Simulation summary

According to DFT (r2SCAN), monoclinic N4 Sc2 Zr3 in C2/m, no. 12 has a ratio of the second-greatest to the greatest of the three principal plasma energies of 0.91, a share of sunlight that a flat surface absorbs of 44 %, a transmittance of daylight through a film 10 nm thick of 31 %, a plasmonic quality −ε1/ε2 at 633 nm of 0.27, a reflectance at 633 nm of 57 % and a contrast of the reflectance between polarisations at 633 nm of 18 points.
According to DFT (r2SCAN), the (0001) hexagonal Na1 Pb1 Pr1 surface in P63/mmc, no. 194 (remark: 4f levels left out) has an ionization energy of 3.08 eV.
At the r2SCAN's bands with HSE06's correction to the gap (without spin-orbit coupling) level, hexagonal yttrium indium oxide in P63cm, no. 185 (temperature: 300, carriers: electrons, doping: 19) shows a calculated band gap of the bands used of 3.56 eV.
According to DFT (r2SCAN), stannite-type Cu2HgSnS4 has a formation energy of -0.39 eV/atom.
According to DFT (r2SCAN), the (100) orthorhombic aluminum molybdate surface has a surface energy of 0.37 J/m2.
At the HSE06, with r2SCAN's spin-orbit correction and a shift set by hand level, cubic magnesium orthogermanate in Fd-3m, no. 227 (wavelength: 193, thickness: 1200, diameter: 40, bias: 3, gap: HSE06, bands: semilocal, shift: 1) (remark: with an input set by hand) shows a calculated band gap in the photodiode of 6.21 eV.
At the DFT (r2SCAN) level, cubic Os2 Ta1 Ti1 in Fm-3m, no. 225 shows a shear modulus of 120 GPa and a Young's modulus of 315 GPa.
According to r2SCAN+rVV10, orthorhombic Ce2 K2 Se5 in Cmce, no. 64 has a formation energy of -1.76 eV/atom.
At the r2SCAN+U level, monoclinic Ag2 Mn1 O4 Zn1 in P2/m, no. 10 shows a formation energy of -1.24 eV/atom.
At the r2SCAN, with independent particles level, tetragonal La4310 in I4/mmm, no. 139 shows a film's extinction coefficient k at 365 nm of 0.40 and a film's refractive index n at 365 nm of 2.07.
At the r2SCAN, from the Fermi surface level, hexagonal Hf3 In1 N2 in P-6m2, no. 187 shows a mean plasma frequency of 3.26 eV.
At the r2SCAN+rVV10 level, the (211) inverse spinel zinc orthostannate surface in Imma, no. 74 shows a surface energy of 1.45 J/m2.
At the B3LYP level, CuAu-type In0.5Ga0.5P shows a volume of 23.9 Å³/atom.
According to DFT (r2SCAN), o'-phosphorus pentoxide in Pnma, no. 62 has an electronic permittivity by r2SCAN of 2.63.
At the r2SCAN with the gap of HSE06, with independent particles level, monoclinic Ba2 O8 Pb3 in C2/m, no. 12 shows a film's extinction coefficient k at 193 nm of 0.53 and a film's refractive index n at 193 nm of 2.22.
According to MPB, on r2SCAN with the gap of HSE06, tetragonal O12 Sr4 Ti3 Zr1 in I4mm, no. 107 (gap: own) has a shortest wavelength at which a waveguide's dispersion is anomalous of 669 nm.
At the DFT (r2SCAN) level, Pt3Ge in I4/mcm shows a volume of 15.3 Å³/atom.
According to r2SCAN0, hexagonal yttrium oxysulfide has a volume of 16.3 Å³/atom.
At the DFT (r2SCAN) level, rhombohedral Ac3 Cu2 Pt7 in R-3m, no. 166 shows a formation energy of -0.92 eV/atom.
At the DFT (r2SCAN) level, tetragonal Ca1 Ga2 Ge1 N4 in I-42m, no. 121 shows a lattice thermal conductivity in its best direction at 300 K by the Boltzmann equation in r2SCAN of 27.58 W/(m K) and a rise in the lattice thermal conductivity in r2SCAN at 300 K with one isotope of each element of 2.8 %.
At the r2SCAN+rVV10 level, the (10-12) hexagonal Bi1 Ca3 N1 surface in P63/mmc, no. 194 shows a surface energy of 1.04 J/m2.
According to DD-r2SCANH with spin-orbit coupling, zincblende zinc sulfide in F-43m, no. 216 has a calculated band gap of 3.91 eV. Experiment gives it a band gap of 3.6 eV (sphalerite).
At the r2SCAN+rVV10 level, monoclinic Ag2 Cd1 Ge1 Se2 Te2 in C2, no. 5 shows a formation energy of -0.25 eV/atom.
According to DFT (r2SCAN), Ca2AlO4 in I4/mmm has a formation energy of -2.98 eV/atom.